First-principles data

## F-terminated m-HfO2(-111) (18.3 F nm⁻²), surface Hf atom (bonded to 4 F and 4 O; 2.3 Å below the adsorbate-free surface's top heavy atom) beside intact adsorbed AlMe2Cl, θ = 0.76 nm⁻²
r²SCAN on r²SCAN+rVV10 geometries results
remark: the surface is metastable, as it has a lower form; a bond of the surface opens; less sure, as electrons probably drifted into a level that the hole pulls down
Bader charge of Hf with the core hole (hole charge included): 2.84 e